{"compound": "cubic CaAl2", "space_group": "Fd-3m", "system": "0.2 at.% excess Al", "method": "r²SCAN + transition-state theory with r²SCAN vibrations", "remark": "this method missed its lab check on diffusion in compounds; a lower path may exist", "Arrhenius activation energy of the mass-transport diffusion coefficient of complete formula units (not a tracer coefficient) at 300 °C [eV]": 1.66, "log10 of the mass-transport (not tracer) diffusion coefficient of whole formula units in cm²/s at 100 °C": -29.1, "log10 of the mass-transport (not tracer) diffusion coefficient of whole formula units in cm²/s at 300 °C": -21.5, "log10 of the mass-transport (not tracer) diffusion coefficient of whole formula units in cm²/s at 400 °C": -19.0, "pre-exponential factor of the net-transport (non-tracer) diffusion coefficient of whole formula units [cm²/s]": 1e-07, "formula-unit diffusion activation volume for net mass transport, not tracer diffusion [atomic volumes]": 1.25}
{"compound": "dhcp lanthanum metal", "system": "r2SCAN structure", "method": "LAK", "remark": "the structure isn't fully relaxed; the lattice has imaginary phonons at 295 K in one or more functionals", "ballistic-limit conductance per cross-sectional area, current crossing the (0001) plane [×10¹⁵ S/m²]": 0.622, "ballistic-limit conductance per cross-sectional area, current crossing the (10-10) plane [×10¹⁵ S/m²]": 0.543, "ballistic-limit conductance per cross-sectional area, current crossing the (11-20) plane [×10¹⁵ S/m²]": 0.546, "ballistic-limit conductance per cross-sectional area, current crossing the (10-11) plane [×10¹⁵ S/m²]": 0.558}
{"compound": "carbon substituted for silicon at the (110) twin boundary in MnP-structured NiSi", "system": "one solute atom per 0.68 nm²", "method": "r²SCAN", "remark": "not checked against measurements; the fracture surfaces are metastable", "Rice-Wang change in work of separation per solute atom, solute left in its as-cleaved position (negative if embrittling) [eV]": -0.37, "ΔW_sep per unit area, no solute redistribution after cleavage [J/m2]": -0.09, "E_seg^FS (substitutional in bulk NiSi → as-cleaved surface site, negative = bound) [eV]": -0.90}
{"compound": "gas-phase dissociative electron attachment e⁻ + Ir(C5Me5)(CO) → Ir(CO)⁻ + C5Me5", "method": "ωB97M-V//ωB97X-D3(BJ)", "remark": "not checked against measurements; a ground state's spin is unsure", "thermodynamic threshold (T = 0 K) [eV]": 2.38}
{"compound": "a 5-atom Pd cluster on Ru(0001), with a quarter layer of O in hcp hollows (2×2)", "system": "lowest form found, unreacted with the surface", "method": "RPBE", "remark": "the same calculation in r2SCAN+rVV10 missed its lab check; a larger cell may hold a lower, longer shape; rests on an intact structure that is metastable against reacting with the surface; this method wrongly makes the bulk metal magnetic", "energy per metal atom referenced to the bulk phase of the metal [eV]": 0.39}
{"compound": "HCl/NiO(100) adsorption system with a bare substrate", "system": "coverage 0.73 per nm², reacted: split into Cl (on Ni) and H (on O), 1 Cl-H bond opened", "method": "r²SCAN+rVV10", "remark": "no Hubbard U", "total Bader charge of the atoms originally in the adsorbate [e]": -0.08, "adsorption-induced vacuum level shift [eV]": 0.75, "absolute value of the Hirshfeld magnetic moment on the adsorbate [μB]": 0.06}
{"compound": "a single Ir adatom on Si(100)-(2×1), with one F on each dimer atom", "system": "including any reaction with the surface", "method": "GGA-PBEsol", "remark": "the same calculation in r2SCAN+rVV10 missed its lab check; an atom lies within the surface; it reacts with the surface, and a lower structure may well be missing", "adatom binding energy Eb, free-atom reference (positive = bound) [eV]": 7.09}
{"compound": "4H-SiC", "space_group": "P63mc", "system": "interstitial H next to interstitial N, 4H polytype, charge 0, on the C site with 4 Si at 1.88 to 1.90 Å", "method": "r²SCAN", "average partial charge from Bader analysis of 2 silicon atoms 3.1 Å away from the defect center [e]": 2.71, "average partial charge from Bader analysis of 2 carbon atoms 3.1 Å away from the defect center [e]": -2.73, "Bader charge of one Si atom 3.4 Å from the defect center [e]": 2.73, "Bader charge of one C atom 3.6 Å from the defect center [e]": -2.74, "Bader charge of one C atom 3.7 Å from the defect center [e]": -2.71, "average partial charge from Bader analysis of 2 silicon atoms 4.7 Å away from the defect center [e]": 2.76}
{"compound": "F-atom loss on electron ionization of gaseous GaH2F (products: GaH2⁺ + F + 2 e⁻)", "method": "B2GP-PLYP-D3(BJ)//ωB97X-D3(BJ)", "remark": "not checked against measurements", "thermodynamic threshold (T = 0 K) [eV]": 12.65}
{"compound": "cubic titanium(III) nitride", "space_group": "Fm-3m", "system": "I_i migration, at rest I takes a site of N and pushes that atom out, under 1 bar of I2, as if the solution stayed dilute and no compound formed", "method": "r²SCAN+rVV10 + harmonic transition-state theory on rescaled r²SCAN geometries and vibrations", "remark": "not checked against measurements; the small cell strains the interstitial, raising its energy; the small cell strains the saddle, raising its energy; a lower path may have been missed", "base-10 logarithm of the permeability in atoms per meter per second at 100 °C": -237.1, "base-10 logarithm of the permeability in atoms per meter per second at 400 °C": -123.6, "base-10 logarithm of the permeability in atoms per meter per second at 800 °C": -71.0}
{"compound": "interstitial O2 molecule in amorphous In-Ga-Zn oxide (In:Ga:Zn = 5:1:6)", "system": "at a site beside a void where it rests at charge 0 as a triplet O2 molecule, with O bonded to In at 2.64 Å, and O bonded to Zn at 2.29 Å, Zn at 2.38 Å", "method": "DD-PBE0", "remark": "a learned potential made the glass; not checked against measurements, and a related check on crystals missed; one site in one model; includes a lasting rearrangement of the glass", "defect correlation energy U_eff [eV]": -0.17}
{"compound": "fluorine substituting for oxygen in amorphous indium gallium zinc oxide (In:Ga:Zn = 4:1:1)", "method": "r²SCAN", "remark": "a learned potential made the glass; not checked against measurements; some sites trap no further electrons; some of its traps are shallow in r2SCAN, and may ionise in a larger cell", "site-to-site variation (standard deviation) of the +1/-1 defect level [eV]": 0.35}
{"compound": "out-diffusion of oxygen at the C54-TiSi2(111) surface with Si termination", "system": "axes a < b < c, the most weakly bound atom of an adsorbed layer of 10.3 O atoms/nm² (7 per cell), with the others left on the surface, from its most stable site up to 2.15 Å deep to that on the surface", "method": "r²SCAN+rVV10 on rescaled rev-vdW-DF2 geometries", "remark": "not checked against measurements; the clean surface is partly reconstructed; metastable, as a structure with another adatom moved lies lower", "Ea (overall, without ZPE) [eV]": 2.34}
{"compound": "amorphous InGaZnO4 of low density (5.24 g/cm³)", "system": "O atom (bonded to 1 In and 2 Ga; 3.53 Å from the defect) at an O vacancy holding one H (charge -1; as H on metal; the missing O was bonded to 2 Ga and 1 Zn; nearest metals Zn at 1.5 Å, Ga at 1.7 Å, Ga at 2.1 Å, In at 3.3 Å and In at 3.8 Å)", "method": "LAK on r²SCAN geometries", "remark": "such values missed their lab check; a learned potential made the glass; metals trap two of the electrons, and in HSE06 such forms are almost never as stable as charge +1", "C_Q(¹⁷O) [MHz]": 5.49}
{"compound": "Σ75 52.2° asymmetric (3 -4 0)/(2 -11 10) GB in fcc Cu with segregated C", "system": "lowest arrangement found, 2.09 solute atoms per nm²", "method": "RPBE", "remark": "not checked against measurements; may depend on the cell's size", "E_seg relative to the most stable site in bulk Cu, averaged per solute atom (negative if bound) [eV]": -1.16}
{"compound": "aqueous-phase hydrolysis of the Si-O linkage by water in the Si(OH)3-OSi(OH)3 cluster representing SiO2", "system": "no further explicit waters, etchant at 1 mol/L, associative path", "method": "ωB97M-V/SMD//B3LYP-D4", "remark": "this method missed its lab check", "in vacuo electronic energy contribution to the free energy of activation at 25 °C [kJ/mol]": 105.5, "contribution of implicit solvation to the free energy of activation at 25 °C [kJ/mol]": -8.2, "ΔZPVE term in ΔG‡ (25 °C) [kJ/mol]": 9.2, "thermal enthalpy correction to ΔG‡ (excluding ZPE) at 25 °C [kJ/mol]": -5.6, "−TΔS‡ at 25 °C [kJ/mol]": 34.2}